First-principles data

GaBr2 (Pnna) by HSE06 → net moment 0.00 μB per atom